DFT results

## *CO₂ → *CO + *O on Ir(211) predosed with oxygen to 9.1 atoms nm⁻², A = 1.09 nm²
harmonic transition-state theory on optB88-vdW//rev-vdW-DF2 results
remark: the same calculation in rev-vdW-DF2 missed its lab check on clean surfaces' barriers; the layer has a lower arrangement that the search missed; the layer rearranges into a higher form than its reference, and a lower one may exist; the search may have missed a lower arrangement of the layer
log10 of the forward rate constant in s⁻¹ at 200 °C: -3.2
log10 of the forward rate constant in s⁻¹ at 300 °C: -0.9
log10 of the forward rate constant in s⁻¹ at 400 °C: 0.7
base-10 logarithm of the reaction probability per incident gas molecule at 300 °C, if not blocked by the layer: -12.4

## the reaction Ni(CH2CHCH2)2* → Ni(CH2CHCH2)(CH2CCH2)* + H* on Si-terminated NiSi2(111) precovered with 7.8 H per nm², 1.15 nm² cell
harmonic transition-state theory on r2SCAN+rVV10//rev-vdW-DF2 results
remark: the same calculation in rev-vdW-DF2 missed its lab check on clean surfaces' barriers; the layer rearranges into a higher form than its reference, and a lower one may exist; the barrier may be too low, as DFT didn't follow the whole path; may be too fast, as any rise to the separated fragments isn't counted
log10 of the forward rate constant in s⁻¹ at 200 °C: -1.1
log10 of the forward rate constant in s⁻¹ at 300 °C: 1.5
log10 of the forward rate constant in s⁻¹ at 400 °C: 3.3
base-10 logarithm of the reaction probability per incident gas molecule at 300 °C, if not blocked by the layer: -4.0

## reaction Ru(EtCp)2* + O* → Ru(EtCp)* + cyclo[C(CH2CH3)(O)CHCHCHCH]* on Ru(10-15) precovered with 5.9 O per nm², A = 1.69 nm²
harmonic transition-state theory on rev-vdW-DF2 results
remark: this method missed its lab check on clean surfaces' barriers; the layer rearranges into a higher form than its reference, and a lower one may exist; an adsorbate's ring lies on the surface, and has nearly left its metal; an adsorbed state may be short-lived; the search may have missed a lower arrangement of the layer; only an estimate, as no saddle converged; may be too fast, as any rise to the separated fragments isn't counted
log10 k_fwd (s⁻¹ per site, unit coverages) at 200 °C: -9.7
log10 k_fwd (s⁻¹ per site, unit coverages) at 300 °C: -5.5
log10 k_fwd (s⁻¹ per site, unit coverages) at 400 °C: -2.6

## the reaction Sc(cyclo[CCHCHCHCH])* → Sc* + cyclo[CCHCHCHCH]* on Sc/Si-terminated ScSi(010) (axes c < a < b)
harmonic transition-state theory on RPBE//rev-vdW-DF2 results
remark: the saddle has no imaginary mode on a rigid slab; DFT didn't follow the whole path
log10 of the forward rate constant in s⁻¹ at 200 °C: -6.2
log10 of the forward rate constant in s⁻¹ at 300 °C: -2.9
log10 of the forward rate constant in s⁻¹ at 400 °C: -0.6
log10(k_rev/s⁻¹) at 300 °C, per site at unit coverages: 8.4

## reaction Co(EtCp)2* → Co(cyclo[C(CHCH3)CHCHCHCH])(EtCp)* + H* on Si-terminated CoSi2(111) precovered with 6.1 Co per nm², A = 1.49 nm²
harmonic transition-state theory on optB88-vdW//rev-vdW-DF2 results
remark: the same calculation in rev-vdW-DF2 missed its lab check on clean surfaces' barriers; may be too fast, as any rise to the separated fragments isn't counted
log10 of the forward rate constant in s⁻¹ at 200 °C: 8.6
log10 of the forward rate constant in s⁻¹ at 300 °C: 9.4
log10 of the forward rate constant in s⁻¹ at 400 °C: 9.9
log10 of the reactive sticking coefficient at 300 °C: 0.0

## reaction Si2Cl6* → 2 SiCl3* on Si-terminated IrSi(011) (axes b < a < c) precovered with 5.1 F per nm², A = 1.57 nm²
harmonic transition-state theory on r2SCAN+rVV10//rev-vdW-DF2 results
remark: the same calculation in rev-vdW-DF2 missed its lab check on clean surfaces' barriers; only an estimate, as no saddle converged; may be too fast, as any rise to the separated fragments isn't counted
log10 of the forward rate constant in s⁻¹ at 200 °C: -16.1
log10 of the forward rate constant in s⁻¹ at 300 °C: -11.1
log10 of the forward rate constant in s⁻¹ at 400 °C: -7.5
base-10 logarithm of the reaction probability per incident gas molecule at 300 °C, if not blocked by the layer: -22.9

## the reaction SiH3Cl* → SiH3* + Cl* on Si-terminated NbSi2(10-12) precovered with 9.1 Cl per nm², 1.53 nm² cell
harmonic transition-state theory on rev-vdW-DF2 results
remark: this method missed its lab check on clean surfaces' barriers; the surface itself rearranges; the layer rearranges into a lower form than its reference; an adsorbed state may be short-lived; the layer has a lower arrangement that the search missed; the barrier may be too high, as the path starts above the reactants' lowest state; counts from the reactant's rearranged layer; the top may be too high, as its layer is in a higher form than the reactant's; the search may have missed a lower arrangement of the layer; may include a further rebuilding of the surface
log10 of the forward rate constant in s⁻¹ at 200 °C: -15.4
log10 of the forward rate constant in s⁻¹ at 300 °C: -10.8
log10 of the forward rate constant in s⁻¹ at 400 °C: -7.6

## the reaction CH3CH2CH2* → CH3CH2CH* + H* on Si-terminated ZrSi2(021) (axes c < a < b)
harmonic transition-state theory on r2SCAN+rVV10//rev-vdW-DF2 results
remark: the same calculation in rev-vdW-DF2 missed its lab check on barriers
log10 of the forward rate constant in s⁻¹ at 200 °C: 2.6
log10 of the forward rate constant in s⁻¹ at 300 °C: 4.4
log10 of the forward rate constant in s⁻¹ at 400 °C: 5.7
log10(k_rev/s⁻¹) at 300 °C, per site at unit coverages: 6.0

## the reaction HfCl4* + SiH3* → HfCl3* + SiH3Cl* on Si-terminated HfSi(210) (axes b < c < a)
harmonic transition-state theory on optB88-vdW//rev-vdW-DF2 results
remark: the same calculation in rev-vdW-DF2 missed its lab check on barriers
log10 k_fwd (s⁻¹ per site, unit coverages) at 200 °C: 4.0
log10 k_fwd (s⁻¹ per site, unit coverages) at 300 °C: 5.5
log10 k_fwd (s⁻¹ per site, unit coverages) at 400 °C: 6.6
log10(k_rev/s⁻¹) at 300 °C, per site at unit coverages: 9.6

## surface reaction PH₃(a) → PH₂(a) + H(a) on the Si termination of hexagonal MoSi₂(101̄1)
harmonic transition-state theory on optB88-vdW//rev-vdW-DF2 results
remark: the same calculation in rev-vdW-DF2 missed its lab check on barriers
log10 of the forward rate constant in s⁻¹ at 200 °C: 8.6
log10 of the forward rate constant in s⁻¹ at 300 °C: 9.3
log10 of the forward rate constant in s⁻¹ at 400 °C: 9.9
log10 of the reactive sticking coefficient at 300 °C: -0.2

## ALD surface step H₂O* + Br* → HBr* + OH* on Mo(321) with 6.3 nm⁻² of preadsorbed Br, A = 1.11 nm²
harmonic transition-state theory on RPBE//rev-vdW-DF2 results
remark: the saddle has no imaginary mode on a rigid slab; the saddle is mainly another motion than the bond's breaking
log10 k_fwd (s⁻¹ per site, unit coverages) at 200 °C: 4.9
log10 k_fwd (s⁻¹ per site, unit coverages) at 300 °C: 6.3
log10 k_fwd (s⁻¹ per site, unit coverages) at 400 °C: 7.2
log10(k_rev/s⁻¹) at 300 °C, per site at unit coverages: 6.9

## H-transfer step from adsorbed SiHCl₂ to the Rh(100) surface, SiHCl₂* → SiCl₂* + H*
harmonic transition-state theory on r2SCAN+rVV10//rev-vdW-DF2 results
remark: the same calculation in rev-vdW-DF2 missed its lab check on barriers; the saddle is mainly another motion than the bond's breaking
log10 of the forward rate constant in s⁻¹ at 200 °C: 10.8
log10 of the forward rate constant in s⁻¹ at 300 °C: 11.1
log10 of the forward rate constant in s⁻¹ at 400 °C: 11.3
log10(k_rev/s⁻¹) at 300 °C, per site at unit coverages: 3.5

## the reaction AlH(CH3)2* → AlH(CH3)* + CH3* on Al-terminated RuAl(100) precovered with 6.5 CH3 per nm², 1.07 nm² cell
harmonic transition-state theory on RPBE//rev-vdW-DF2 results
remark: the layer rearranges into a higher form than its reference, and a lower one may exist; the reactant is unbound in this method, so this means little
log10 of the forward rate constant in s⁻¹ at 200 °C: 2.6
log10 of the forward rate constant in s⁻¹ at 300 °C: 4.5
log10 of the forward rate constant in s⁻¹ at 400 °C: 5.8

## reaction SiH₂Cl₂* → SiH₂Cl* + Cl* on Ru/Si-terminated CsCl-type RuSi(110) precovered with 14.4 Si per nm², A = 0.97 nm²
harmonic transition-state theory on r2SCAN+rVV10//rev-vdW-DF2 results
remark: the same calculation in rev-vdW-DF2 missed its lab check on clean surfaces' barriers
log10 of the forward rate constant in s⁻¹ at 200 °C: 1.2
log10 of the forward rate constant in s⁻¹ at 300 °C: 3.0
log10 of the forward rate constant in s⁻¹ at 400 °C: 4.3
log10 of the reactive sticking coefficient at 300 °C: -9.7

## the reaction CH3C(CH)O* + O* → CH3C(C)O* + OH* on Pt(111)
harmonic transition-state theory on optB88-vdW//rev-vdW-DF2 results
remark: the same calculation in rev-vdW-DF2 missed its lab check on barriers; a lower path, on which other bonds change too, may exist
log10 k_fwd (s⁻¹ per site, unit coverages) at 200 °C: -0.7
log10 k_fwd (s⁻¹ per site, unit coverages) at 300 °C: 1.8
log10 k_fwd (s⁻¹ per site, unit coverages) at 400 °C: 3.5
log10(k_rev/s⁻¹) at 300 °C, per site at unit coverages: -0.6

## CH₃CHCH(ads) → CH₃CCH(ads) + H(ads) on Si-terminated Mo₅Si₃(110)
harmonic transition-state theory on RPBE//rev-vdW-DF2 results
log10 of the forward rate constant in s⁻¹ at 200 °C: 5.4
log10 of the forward rate constant in s⁻¹ at 300 °C: 6.7
log10 of the forward rate constant in s⁻¹ at 400 °C: 7.6
log10(k_rev/s⁻¹) at 300 °C, per site at unit coverages: 3.5

## Ti(C₆H₆)_ads → Ti_ads + C₆H₆_ads step on the N/Ti-terminated TiN(100) surface
harmonic transition-state theory on r2SCAN+rVV10//rev-vdW-DF2 results
remark: the same calculation in rev-vdW-DF2 missed its lab check on barriers
log10 of the forward rate constant in s⁻¹ at 200 °C: -7.3
log10 of the forward rate constant in s⁻¹ at 300 °C: -3.6
log10 of the forward rate constant in s⁻¹ at 400 °C: -0.9
log10(k_rev/s⁻¹) at 300 °C, per site at unit coverages: 13.1

## reaction HI* + O* → OH* + I* on Al/Cu-terminated η2-CuAl(001) (axes b < c < a)
harmonic transition-state theory on RPBE//rev-vdW-DF2 results
log10 k_fwd (s⁻¹ per site, unit coverages) at 200 °C: 9.1
log10 k_fwd (s⁻¹ per site, unit coverages) at 300 °C: 9.8
log10 k_fwd (s⁻¹ per site, unit coverages) at 400 °C: 10.3
log10(k_rev/s⁻¹) at 300 °C, per site at unit coverages: -3.5

## CH₃N* → CH₂N* + H* step on Al-terminated D0₂₃-ZrAl₃(110)
harmonic transition-state theory on rev-vdW-DF2 results
remark: this method missed its lab check on barriers
log10 of the forward rate constant in s⁻¹ at 200 °C: 3.2
log10 of the forward rate constant in s⁻¹ at 300 °C: 4.9
log10 of the forward rate constant in s⁻¹ at 400 °C: 6.1
log10(k_rev/s⁻¹) at 300 °C, per site at unit coverages: 5.9

## dissociation of adsorbed SiFN(CH₃)₂ into adsorbed N(CH₃)₂ and SiF on Ni/Si-terminated NiSi(010) (lattice parameters b < a < c)
harmonic transition-state theory on rev-vdW-DF2 results
remark: this method missed its lab check on barriers
log10 of the forward rate constant in s⁻¹ at 200 °C: 10.5
log10 of the forward rate constant in s⁻¹ at 300 °C: 11.0
log10 of the forward rate constant in s⁻¹ at 400 °C: 11.4
log10(k_rev/s⁻¹) at 300 °C, per site at unit coverages: 11.7

## dissociation of TaH₃* into TaH₂* and H* on N-terminated ε-TaN(101̄1)
harmonic transition-state theory on rev-vdW-DF2 results
remark: this method missed its lab check on barriers
log10 of the forward rate constant in s⁻¹ at 200 °C: 7.3
log10 of the forward rate constant in s⁻¹ at 300 °C: 8.2
log10 of the forward rate constant in s⁻¹ at 400 °C: 8.9
log10(k_rev/s⁻¹) at 300 °C, per site at unit coverages: 6.2

## reaction Al(N(CH3)2)Cl2* → AlCl2* + N(CH3)2* on Al/Cu-terminated θ-CuAl2(101)
harmonic transition-state theory on rev-vdW-DF2 results
remark: this method missed its lab check on barriers
log10 of the forward rate constant in s⁻¹ at 200 °C: 6.8
log10 of the forward rate constant in s⁻¹ at 300 °C: 8.0
log10 of the forward rate constant in s⁻¹ at 400 °C: 8.8
log10(k_rev/s⁻¹) at 300 °C, per site at unit coverages: 11.3
log10 of the reactive sticking coefficient at 300 °C: 0.0

## reaction TiCl4* → TiCl3* + Cl* on Al-terminated γ-TiAl(110) precovered with 8.8 Cl per nm², A = 1.37 nm²
harmonic transition-state theory on optB88-vdW//rev-vdW-DF2 results
remark: the same calculation in rev-vdW-DF2 missed its lab check on clean surfaces' barriers; the surface itself rearranges; the layer has a lower arrangement that the search missed; the layer rearranges into a higher form than its reference, and a lower one may exist; the search may have missed a lower arrangement of the layer; may include a further rebuilding of the surface; the layer is metastable; only an estimate, as no saddle converged; may be too fast, as any rise to the separated fragments isn't counted
log10 of the forward rate constant in s⁻¹ at 200 °C: -19.9
log10 of the forward rate constant in s⁻¹ at 300 °C: -14.5
log10 of the forward rate constant in s⁻¹ at 400 °C: -10.7

## reaction AlH3(N(CH3)3)* → AlH2(N(CH3)3)* + H* on Al-terminated Al3Ti(110) precovered with 3.6 N(CH3)2 per nm², A = 1.4 nm²
harmonic transition-state theory on optB88-vdW//rev-vdW-DF2 results
remark: the same calculation in rev-vdW-DF2 missed its lab check on clean surfaces' barriers; an adsorbed state may be short-lived; it may split as it lands; the layer rearranges into a higher form than its reference, and a lower one may exist; may be too fast, as any rise to the separated fragments isn't counted
log10 of the forward rate constant in s⁻¹ at 200 °C: 5.9
log10 of the forward rate constant in s⁻¹ at 300 °C: 6.9
log10 of the forward rate constant in s⁻¹ at 400 °C: 7.5